## Cs2AgAuO2 (space group Fmmm)
r²SCAN+rVV10 results
bulk modulus K: 28 GPa

## CoCu3 (space group R-3m, #166)
MEAM (force field) results
bulk modulus K: 165 GPa